Computed values

Within rev-vdW-DF2//r2SCAN+rVV10, the reaction Y* + 3 Hdmae(g) → Y vacancy holding 3 H + Y(dmae)3(g) (dmae = 2-dimethylaminoethoxide) at a top Y atom (originally bonded to 5 O) on bare bixbyite-type Y2O3(111) (1.94 nm² cell) (remark: r2SCAN+rVV10 missed its lab check on which materials etch) is found to have an overall reaction energy per removed atom of -0.30 eV.
The band of the C-C stretch of CH bonded to two C (mixed with the bend of CH bonded to two C; the 3rd highest in wavenumber of 3 such; one mode per cell) at the reacting site after the step Si-H* + CoCp2 → Si-C5H5* + CoH(C5H5) on Si(100)-(2×1)-H phase with all dimers doubly occupied as H–Si–Si–H (1.2 nm² cell) was studied in r2SCAN+rVV10 (remark: the product may have lower forms), where its average length of the stretching bonds equals 1.451 Å, its k∥ (Cartesian, interatomic, along the bond) equals 23.1 eV/Å² and its share of the assigned vibration in the band equals 54 %.
A C atom (in C5HF6O2; bonded to O and 2 C) of reacted hexafluoroacetylacetone (enol) (split into C5HF6O2 (on Hf and O) and H (on O)) on clean (001) face of HfO2 in the monoclinic phase (coverage 0.95 per nm²) was studied in r2SCAN ΔSCF on r2SCAN+rVV10 geometries (remark: its lab check passed, but had no case like this; the surface is metastable, as it has a lower form; other products may be lower), where its binding energy Eb of the carbon 1s level with respect to the vacuum level of the surface without adsorbates (calibrated to one measured line) equals 291.71 eV.
A Zn atom (bonded to 4 O; 3.45 Å from the defect) at an O vacancy holding one H (charge +1; as H on metal; the missing O was bonded to 4 Zn; nearest metals Zn at 1.9 Å, Zn at 2.0 Å, Zn at 2.1 Å, Zn at 2.7 Å and Zn at 3.4 Å) in In-Zn-O in the amorphous phase (In:Zn at. ratio 1:3) was studied in LAK on r2SCAN geometries (remark: such values missed their lab check; a learned potential made the glass), where its QCC C_Q for Zn-67 equals 19.5 MHz.
Within RPBE//rev-vdW-DF2, MoO2I2 adsorbed on Zn-precovered Mo(110) with 14.3 Zn atoms per nm² (1.12 nm² cell) (remark: the same calculation in rev-vdW-DF2 missed its lab check on clean surfaces; an adsorbed state may be short-lived; it may split as it lands) is found to have a surface binding energy of the adsorbate, Eb (negative if bound) of 0.08 eV and an adsorption energy relative to that on the clean surface (positive = destabilized) of 4.09 eV.
An O atom (bonded to C, and to Mg of the surface; one of 2 alike) of intact adsorbed CoCp(CO)2 on clean MgO(100) surface (coverage 0.71 per nm²) was studied in r2SCAN on r2SCAN+rVV10 geometries, where its O Bader charge (ground state) equals -1.20 e.
Within HSE06 ΔSCF on r2SCAN geometries, substitutional Be on the B site neighboring substitutional Be on the B site in c-BN (charge 0, atom: N with 3 B at 1.52 to 1.54 Å and 1 Be at 1.62 Å, 1.6 Å from the defect) (remark: such values missed their lab check; the ground state's spin is unsure; less sure, as charge may have moved towards the hole) is found to have a N 1s binding energy shift with respect to the pristine bulk of -1.18 eV.
A Ga atom (neighbours O at 1.84, 1.86, 1.93, 2.08 and 2.09 Å; nearest metal Ga at 2.99 Å) in amorphous indium gallium zinc oxide with an atomic ratio of In:Ga:Zn = 3:2:1 (defect-free, quenched sample 8) was studied in DFT (r2SCAN) (remark: not checked against measurements; a learned potential made the glass), where its Ga 1s BE shift (initial state only) vs. mean Ga BE of the defect-free film equals -0.08 eV.
Substitutional Ti on the Si site neighboring substitutional O on the C site in 4H-CSi [P63mc] (4H polytype, charge -1, spin 1/2, on the hexagonal site of C and the quasi-cubic site of Si, about Cs symmetry) was studied in r2SCAN on HSE06 geometries, where its N↑ − N↓ summed over all C atoms equals 0.11 electrons, its N↑ − N↓ summed over all O atoms equals 0.00 electrons, its N↑ − N↓ summed over all Si atoms equals 0.11 electrons and its N↑ − N↓ summed over all Ti atoms equals 0.78 electrons.
an isolated slab with 6 metal-atom layers built from bulk P21/c Hf0.5Zr0.5O2 in the (111) orientation (Hf and Zr in alternate planes, bare, doped with 1 La for Hf and 1 interstitial H per 49 Å² cell, dopants in the outermost cation layer) was studied in one-shot HSE06 on r2SCAN+rVV10 orbitals and geometries (remark: not checked against measurements), where its solution energy E_sol referenced to h-La2O3, H2O and m-HfO2 equals -1.848 eV per La.
Substitutional Pt in diamond-cubic Ge [Fd-3m] (at the measured lattice, charge +1, spin 1/2, about C3v symmetry, nucleus: Ge with 4 Ge at 2.45 Å, 8.05 Å from the atom with the most spin, mean of 3 alike) was studied in r2SCAN on HSE06 geometries (remark: sensitive to the k-mesh; rough, as it's sensitive to the k-mesh; the isotropic part lacks core polarization), where its isotropic ⁷³Ge hyperfine constant equals -7.72 MHz and its ⁷³Ge anisotropic hf coupling A_aniso (A∥ = A_iso + 2A_aniso) equals -0.32 MHz.
Within rev-vdW-DF2, the band of the O-H stretch of weakly hydrogen-bonded OH bonded to Si (2 modes per cell) at the reacting site before the step Zn-O-H* + HfCl4 → Zn-O-HfCl3* + HCl (earlier: ZnMe2 binds at O-H and loses Me as CH4, then H2O replaces the grafted group's Me with OH, releasing CH4) on Q³ α-cristobalite SiO2(101) surface (4.9 SiOH nm⁻²) (1.6 nm² cell) (remark: not checked against measurements) is found to have an IIR per cell (E ⊥ surface) of 32 km/mol.
Within ωB97M(2) with measured sublimation enthalpies and rev-vdW-DF2's formation energy of the solid, the reaction 3/2 Al(C2H5)3(g) + IrCl(CO)3(g) → IrAl(s) + 1/2 Al(C2H5)Cl2(g) + 2 C2H4(g) + 2 C2H6(g) + 3 CO(g) (remark: the same calculation in ωB97M-V missed its lab check) is found to have a ΔH(298 K) of reaction of -0.85 eV.
Within binary-encounter-Bethe (BEB) theory on G0W0 levels//ωB97X-D3(BJ), gaseous C3F6 (name: hexafluoropropene) (remark: not checked against measurements) is found to have an electron-impact total ionization cross section (TICS) at 12 eV of 0.0588 Å², an electron-impact total ionization cross section (TICS) at 15 eV of 0.274 Å², an electron-impact total ionization cross section (TICS) at 20 eV of 1.35 Å², an electron-impact total ionization cross section (TICS) at 30 eV of 4.66 Å², an electron-impact total ionization cross section (TICS) at 50 eV of 8.64 Å² and an electron-impact total ionization cross section (TICS) at 70 eV of 10.4 Å².
phosphorus interstitial in amorphous Ta40W35Si25 (relaxed from the largest voids, mean over sites) was studied in PBEsol on r2SCAN geometries (remark: the same calculation in r2SCAN missed its lab check; a learned potential made the glass; the glass settled further at some sites; single hops understate the barrier to diffusion), where its lowest barrier for a single hop equals 1.15 eV and its dissolution energy at the saddle point of the lowest-barrier hop, relative to bulk P equals 0.33 eV.
The etch step CHF3(g) → CF2 (near the surface, with no covalent bond to it) + F (on 1 C) + H (on 1 C) (CHF3 breaking its C-F bond) on bare diamond(100)-(2×1) with unbuckled dimers (1.01 nm² cell) was studied in rev-vdW-DF2//r2SCAN+rVV10 (remark: not checked against measurements; its electronic state is in doubt; r2SCAN+rVV10's magnetism here may be an artefact), where its E_ads = E(surface + reactant) − E(surface) − E(reactant) equals -0.22 eV and its ΔE (separated reactants → product) equals -0.63 eV.